Calculated properties

According to HSE, Ba$_3$Ge$_2$N$_2$ (space group P2$_1$/m) (r2SCAN-relaxed structure, b < a < c) (remark: without dispersion, so weakly bound layers or chains may lie too far apart) has a mean Fermi velocity of 5.34 ×10⁵ m/s.

At the LAK ΔSCF on r2SCAN geometries level, a Ga atom (neighbours O at 1.82, 1.84, 1.87 and 1.88 Å; nearest metal Zn at 2.81 Å) in InGaZnO$_4$ in a low-density amorphous state at 4.75 g/cm³ (melt-quench model no. 4, without defects) (remark: not checked against measurements; a learned potential made the glass) shows a core-level Ga 2p binding-energy shift (relative to its element's mean in the defect-free film) of -0.08 eV.

At the optB88-vdW//rev-vdW-DF2 level, the surface reaction CH$_3$C_ads → CH$_3$_ads + C$_{ads}$ at the Si-terminated (110) surface of Mo$_3$Si (remark: not checked against measurements) shows a reaction energy (each species adsorbed separately) of 0.77 eV.

At the r2SCAN+rVV10//rev-vdW-DF2 level, CH$_3$C(O)CHC(CH$_2$)O(ads) on Ru(0001) (remark: the same calculation in rev-vdW-DF2 missed its lab check) shows a formation energy (against CH4(g), H2O(g) and H2(g)) of 3.92 eV.